{"formula": "180° (010) wall between ferroelectric domains of Pca21 orthorhombic ZrO2", "case": "model with retained tetragonal pattern and half-cell polar-layer offset, -1% biaxial strain perpendicular to the polarization axis", "xc": "r²SCAN", "remark": "not checked against measurements", "domain wall formation energy per unit area [mJ/m²]": 280.1, "Eb for whole-wall migration by one step, oxygen staying within its cation tetrahedron [mJ/m²]": 43.7, "ΔP across the wall (O staying in its cation tetrahedron) [μC/cm2]": 110.6}
{"formula": "180° (100) wall between ferroelectric domains of Pca21 orthorhombic Hf0.5Zr0.5O2", "case": "with the tetragonal pattern kept and the polar layers shifted by half a cell, cations ordered in planes that alternate along c, at -1% biaxial strain across the polar axis", "xc": "HSE06 on r2SCAN+rVV10 geometries", "remark": "not checked against measurements", "domain wall formation energy per unit area [mJ/m²]": 416.7, "Eb for whole-wall migration by one step, oxygen staying within its cation tetrahedron [mJ/m²]": 4.8}
{"formula": "180° (100) wall between ferroelectric domains of Pca21 orthorhombic HfO2", "case": "tetragonal distortion pattern preserved, polar layers offset by half a unit cell, strain perpendicular to the polar axis of -3% along a and 0% along b", "xc": "r2SCAN+rVV10", "remark": "not checked against measurements; the cell's two walls differ", "domain wall formation energy per unit area [mJ/m²]": 541.1, "Eb for whole-wall migration by one step, oxygen staying within its cation tetrahedron [mJ/m²]": 10.6, "threshold field Eth for barrierless rigid DW displacement at 0 K, O ions remaining in their cation tetrahedra [MV/cm]": 1.5}